Simulation summary

1. V-Co compound V₂Co₃ [#139]: DFT (r2SCAN) (remark: doubtful) magnetic moment 0.40 μB/atom
2. Mo-Pt compound MoPt [#11]: HSE12s+SOC (remark: doubtful) average band velocity magnitude at EF 4.971 10⁵ m/s
3. In₂NP [#160]: DFT-PBEsol DOS within ~0.2 eV of EF 0.127 states/eV per atom
4. strontium chromium niobium oxide (Sr₂CrNbO₆) [#12], [010] axis strained by +3%, remaining dimensions unchanged: BEEF-vdW (remark: not the ground state) magnetic moment 0.30 μB/atom
5. zirconium platinum aluminum silicide (Zr₃PtAl₃Si₂) [#189]: hybrid DFT (HSE06) formation energy per atom -0.89 eV atom⁻¹
6. Zn₂Cd₄Se₂Te₃S [#1], (100) biaxial strain, ε∥ = +2%, ε⊥ = 0: hybrid DFT (HSE06) minimum optical phonon frequency ω_min at the Γ point (imaginary modes negative) 39.41 cm-1
7. Nb-Mo compound Nb₅Mo₃ [#123], biaxial ε∥ = -1%, (100) plane: r2SCAN+D3(BJ)-ATM V/N 16.6 A^3/atom
8. Pd-Pt-Sn compound PdPt₅Sn₂ [#139]: revTPSS (remark: doubtful: it includes the strain energy of another functional's geometry) ΔH_mix relative to Pt₃Sn (Pm3̄m) and Pd₃Sn (Pm3̄m) -12.62 meV/atom
9. Sr₂SeH₂ [#139], same cell size and shape as Sr₂TeH₂: DFT-PBEsol static dielectric constant 21.3
10. Au2CdZn3AlGaS8 [P1]: DFT-PBEsol hole effective mass mh* harmonically averaged over directions 0.486 m₀, modulus of rigidity (Hill average) 25.26 GPa, E_Hill 68.07 GPa, polycrystalline Poisson's ratio ν (Hill average) 0.347, longitudinal wave speed cL in a polycrystal 4.497 km s⁻¹
11. CdBa₂TeO₆ [#148], biaxial ε∥ = +3.6%, (0001) plane: r2SCAN+D3(BJ)-ATM total energy per atom referenced to zero strain 24.30 meV/atom, average in-plane normal stress (+ tensile, − compressive) 7.189 GPa
12. sodium lithium aluminum fluoride (NaLi₂AlF₆) [#148]: hybrid DFT (HSE06) conduction-band effective mass 0.63 m₀
13. TaPd2In [P4/mmm]: r2SCAN+rVV10 formation energy per atom -0.38 eV atom⁻¹
14. BaB₂HfO₆ [#167]: DFT (r2SCAN) hole effective mass mh* harmonically averaged over directions 4.412 m₀
15. SnCdSiO₅ [#15]: HSEsol theoretical energy band gap 4.07 eV
16. Ag₃SbTe₄ [#121]: optB88-vdW DOS within ~0.2 eV of EF 0.347 states/eV per atom
17. ordered LaGe₀.₅Si₀.₅ [#38]: DFT (r2SCAN) formation energy per atom -0.85 eV atom⁻¹
18. Sn3Si4C3 [Cm]: DFT (r2SCAN) theoretical energy band gap 0.00 eV
19. In₂Al₃As₃Bi₂ [#44], same cell size and shape as In₂Al₃As₃Sb₂: DFT-PBEsol minimum optical phonon frequency ω_min at the Γ point (imaginary modes negative) 12.77 cm-1
20. strontium hafnium oxide (SrHfO₃) [#63]: MACE-MPA-0 (machine-learned potential) (remark: without LO-TO splitting) highest Γ-point phonon frequency 718 cm-1
21. Ru-Pt-Li compound RuPt₂Li [#123], same cell size and shape as RuPt₂Au: DFT-PBEsol electron-phonon resistivity at 300 K 14.0 uOhm cm
22. magnesium scandium zirconium oxide (MgSc₂ZrO₆) [#146]: r2SCAN+D3(BJ)-ATM direction-averaged optical dielectric constant 4.144, isotropically averaged refractive index n(λ → ∞) 2.036, birefringence Δn (ne − no) -0.066
23. merenskyite (palladium ditelluride), [112̄0] axis strained by +2%, remaining dimensions unchanged: rev-vdW-DF2 (remark: without LO-TO splitting) highest Γ-point phonon frequency 174 cm-1
24. Al₂AuS₃I [#8]: RS-DDH theoretical smallest direct gap 2.731 eV